Q: What does HSE give for Si substituting for O in BaWO4 in C2/c (1 in 16)?
A: The substitution energy E_sub is 7.4 eV.

Q: What does r²SCAN give for a (11-20)-oriented Hf2CBi surface in P6_3/mmc (thickness t = 8.5 Å)?
A: The surface formation energy is 1.6 J m-2.

Task: estimate the GGA-PBEsol result for CdTe.
Answer: electron effective mass 0.06 m₀
As measured, it has an electron mass of 0.096 m_e (298 K, density-of-states).

Q: What does r²SCAN give for the point defect In_Pd (site 2 of 3) in La4PtPd3 in Pmm2 (8.33% In doping)?
A: The lattice constant a is 3.986 angstrom, the b-axis length is 4.649 angstrom, the unit cell dimension c is 11.21 angstrom, the avg. dopant–NN distance (9 neighbors) is 3.200 angstrom and the relative variation of the volume per atom is 1.713 %.

Q: What does r2SCAN+SOC give for a (101)-oriented ScTi2Ga4 surface in I4/mmm (thickness t = 12.5 Å)?
A: The WF is 4.5 eV.

Q: What does r2SCAN+rVV10 give for the point defect Cl_Te (site 5 of 6) in HfMo3Se2Te6 in P3m1 (substituted fraction x = 1/24)?
A: The electronic DOS in a window of about ±0.4 eV centered on the Fermi energy is 0.325 states/eV per atom.

Task: estimate the ωB97X result for Ag substituting for Pt in PtS in P42/mmc (1 in 16).
Answer: highest spin magnetic moment among all atomic sites 0.297 Bohr magnetons

Task: estimate the HSE result for a (110)-oriented MoNiCu2 surface in P4mm (thickness t = 5.5 Å).
Answer: WF 4.3 eV

Q: What does GGA-PBEsol give for the point defect Pd_Ag (site 6 of 6) in Ag2Cu in P3m1 (substituted fraction x = 1/24)?
A: The electronic DOS in a window of about ±0.4 eV centered on the Fermi energy is 0.277 states/eV per atom.

Q: What does GGA-PBEsol give for the neutral point defect V_Br (23-fold site) in Sr7H12Br2 in P-6 (63-atom supercell)?
A: The net spin magnetisation per cell is 1 Bohr magnetons and the highest spin magnetic moment among all atomic sites is 0.015 Bohr magnetons.

Q: What does sX-LDA give for Ba3Bi2S8 in P-3m1?
A: The theoretical energy band gap is 0.8 eV.

Q: What does WC give for a (110)-oriented film of ZrAu2 (ca. 10 Å thick, outermost gold exchanged for silver)?
A: The WF is 4.4 eV.

Q: What does r²SCAN give for the neutral point defect V_Ge (site 3 of 7) in Ge7Si3C4 in Cm (42 atoms per supercell, pure elements as reference)?
A: The E_f is 2.2 eV.

Task: estimate the GGA-PBEsol result for Nb2VCr in Cmmm.
Answer: lattice constant a 4.341 angstrom, b-axis length 4.387 angstrom, unit cell dimension c 6.220 angstrom, mass per unit volume 8.096 g/cm^3, mean nearest-neighbor separation 2.659 angstrom and avg. distance from V to its 8 NNs 2.702 angstrom

Task: estimate the GGA-PBEsol result for a (110)-oriented film of Cs2NaScH6 (ca. 9 Å thick, outermost hydrogen exchanged for iodine).
Answer: electronic DOS in a window of about ±0.2 eV centered on the Fermi energy 0.439 states/eV per atom

Q: What does HISS+SOC give for a (001)-oriented LaAs2 surface in P2_1/c (thickness t = 10.2 Å)?
A: The ionisation energy is 3.9 eV.

Q: What does GGA-PBEsol give for the neutral point defect V_Ni in Ni2AlO4 in I4_1/amd (28 atoms per supercell, pure elements as reference)?
A: The E_f is 1.6 eV.

Task: estimate the r²SCAN result for a (110)-oriented Zr4WZn3 surface in P4/mmm (thickness t = 7.1 Å).
Answer: WF 4.2 eV

Task: estimate the vdW-DF2 result for Ru substituting for Ta (site 2 of 2) in Ta3N5 in Cmcm (1 in 18).
Answer: theoretical E_gap (HOMO-LUMO) 0.108 eV

Task: estimate the r²SCAN result for ZnGeSbAs in I2_12_12_1.
Answer: polycrystalline transverse sound velocity 2.598 km s⁻¹ and Debye temperature from elastic wave velocities 292.4 K

Q: What does HSE give for Hf3ZrTi2Ag6 in Cmm2?
A: The electronic DOS in a window of about ±0.4 eV centered on the Fermi energy is 0.440 states/eV per atom and the enthalpy of mixing ΔH_mix from the P4mm end members HfZrAg2 and HfTiAg2 is 7.909 meV/atom.

Task: estimate the r²SCAN result for Hf substituting for La in LaScGa2 in P4/mmm (1 in 8).
Answer: lattice constant a 3.524 angstrom, unit cell dimension c 7.070 angstrom, avg. dopant–NN distance (14 neighbors) 3.285 angstrom and relative variation of the volume per atom -2.218 %

Task: estimate the rev-vdW-DF2 result for a (10-10)-oriented VCu2 surface in P6/mmm (thickness t = 7.2 Å).
Answer: WF 5.3 eV

Q: What does SCAN+rVV10 give for the point defect Ni_Mn in MnBiAsO5 in P-1 (substituted fraction x = 1/4) (remark: doubtful: it includes the strain energy of another functional's geometry)?
A: The substitution energy E_sub is 1.4 eV.